Computed values

At the RPBE//rev-vdW-DF2 level, the elementary step *AlCl + *H → *Al + *HCl over Cu(111) (remark: this method puts whole depositions too far uphill) shows a reaction energy (each species adsorbed separately) of 2.06 eV.
At the PBEsol ΔSCF on HSE06 geometries level, an Al atom (bonded to 4 N at 1.85 to 2.13 Å; 2.0 Å from the defect's centre; 0.7 Å into the Al0.25Ga0.75N from the interface at the Ga face (0001) of GaN) at interstitial H (charge +1; 2.7 Å into the Al0.25Ga0.75N from the interface at the Ga face (0001) of GaN) in a stack of Al<sub>0.25</sub>Ga<sub>0.75</sub>N/GaN(0001) with the Al<sub>0.25</sub>Ga<sub>0.75</sub>N coherently strained to the substrate (remark: atoms' shifts narrowly missed their lab check; one small model of the interface; the alloy is an ordered stand-in; the frozen core made Al's shifts 12% off in test molecules) shows a core-level Al 2p binding-energy shift (relative to the same atom without the defect) of 0.88 eV, an initial-state part of the Al 2p shift (relative to the same atom without the defect) of 0.93 eV and a final-state (screening) part of the Al 2p shift (relative to the same atom without the defect) of -0.05 eV.
According to r²SCAN, an O atom (bonded to 2 In and 1 Ga; 3.56 Å from the defect) at interstitial H (charge -1; as H on metal; nearest metals In at 1.7 Å, In at 3.1 Å, In at 3.2 Å, Ga at 3.4 Å and Ga at 3.5 Å) in amorphous phase of In-Ga-Zn-O with 2:2:1 cation stoichiometry (remark: such values missed their lab check; a learned potential made the glass; usually not the lowest form at this charge; includes a lasting rearrangement of the glass) has a quadrupole coupling C_Q of ¹⁷O of 5.08 MHz and a field-gradient asymmetry η of 0.31.
According to r²SCAN, interstitial oxygen in low-density amorphous InGaZnO<sub>4</sub> (5.53 g/cm³) (at a site where it rests at charge 0 as a peroxide ion, with O bonded to Zn at 2.05 Å, Zn at 2.05 Å, Zn at 2.35 Å, and O bonded to Zn at 2.14 Å, In at 2.20 Å, In at 2.26 Å, Fermi level at the conduction band minimum, against ½O2) (remark: a learned potential made the glass; not checked against measurements, and a related check on crystals missed; one site in one model) has a formation energy (charge 0) of 0.86 eV and a formation energy (charge -2) of -0.79 eV.
At the LC-ωPBE-D3(BJ)/SMD//B3LYP-D4 level, the SiF-Si + HF<sub>2</sub>⁻ reaction in water (Si-Si dimer bond cleavage, H-capped nine-atom Si(100) cage model of silicon) (3 extra explicit H2O, [etchant] = 1 M, associative pathway) (remark: this method missed its lab check; the change with temperature is unreliable) shows a log10 of the Eyring rate per bond in s⁻¹ (80 °C, 1 mol/L of etchant) of -0.1.
At the CCSD(T)//ωB97X-D3(BJ) level, e + Ti(O)H<sub>2</sub> → H + Ti(O)H+ + 2e (dissociative ionization, gas phase) (remark: not checked against measurements; some of this molecule's thresholds have a large triples correction) shows a thermochemical threshold energy at 0 K of 10.31 eV.
According to RPBE//rev-vdW-DF2, Mo(321): cyclo[CH<sub>2</sub>CH<sub>2</sub>CH<sub>2</sub>CH<sub>2</sub>CH<sub>2</sub>]* → cyclo[CH<sub>2</sub>CH<sub>2</sub>CH<sub>2</sub>CH<sub>2</sub>CH]* + H* has an energy of the transition state relative to the gas-phase reactant of 0.77 eV.
According to rev-vdW-DF2, the reaction CH3C(CH2)C(CH3)CH3* → dmbd* + H* on Ru/Si-terminated CsCl-type RuSi(110) (dmbd: 2,3-dimethylbutadiene) has a C-H distance in the transition state (breaking bond) of 1.66 Å, a magnitude of the transition state's imaginary frequency (rigid slab) of 377 cm-1, a net Bader charge on the adsorbate in the transition state of -0.11 e and a zero-point correction to the forward barrier of -0.17 eV.